First-principles data

| Compound | System | Functional | Remark | Initial-state O 1s BE shift vs. pristine bulk (one atom, 1.2 Å from defect center) [eV] | Initial-state O 1s BE shift vs. pristine bulk (one atom, 1.5 Å from defect center) [eV] | Initial-state O 1s BE shift vs. pristine bulk (one atom, 2.3 Å from defect center) [eV] | Initial-state O 1s core-level shift (CLS) in binding energy vs. pristine bulk, mean over 2 atoms 2.7 Å from the defect centre [eV] | Initial-state O 1s BE shift vs. pristine bulk (one atom, 2.8 Å from defect center) [eV] | Initial-state O 1s BE shift vs. pristine bulk (one atom, 2.9 Å from defect center) [eV] |
|---|---|---|---|---|---|---|---|---|---|
| baddeleyite (ZrO2) | Hf-on-Zr substitution next to a Ti-on-Zr substitution, in the q = 0 charge state | r²SCAN | such values missed their lab check | -0.05 | -0.15 | 0.37 | -0.01 | 0.17 | -0.07 |